Simulation summary

Cs2KTlSb2 (space group No. 72) | r2SCAN+rVV10 | absolute value of eQV_zz/h at the potassium nucleus: 2.99 MHz | highest nuclear quadrupole resonance frequency of potassium: 1.56 MHz | Vzz at the Tl nucleus: -1.51 ×10²¹ V/m² | (Vxx − Vyy)/Vzz at the Tl site: 0.79 | Vzz at the Sb nucleus: -32.6 ×10²¹ V/m² | (Vxx − Vyy)/Vzz at the Sb site: 0.17
CuMg2GaS4 (space group No. 121) | HSE06 | computed min. direct gap: 2.96 eV | bandgap calculated with spin–orbit coupling (SOC): 2.94 eV